Computed values

the Pt(110)/1L-ZrS₂ contact was studied in r2SCAN+rVV10 with HSE06 band edges (remark: the sheet didn't stay whole; this method failed a lab check: a barrier's change between two contacts, against spectra), where its electron barrier equals 0.703 eV and its hole barrier equals 1.28 eV.